HSE run on KCr3S5 in C2/m, neutral Cr vacancy (site 4 of 4), 36-atom cell, from the pure elements (remark: not the ground state; doubtful: it includes the strain energy of another functional's geometry) finished: energy of formation = 5.62 eV
PBEsol+D3 run on Ga2Al5PAs6 in Cm, neutral Ga-on-Al antisite (site 5 of 5), 28-atom cell, from the pure elements (remark: doubtful: it includes the strain energy of another functional's geometry) finished: energy of formation = 0.24 eV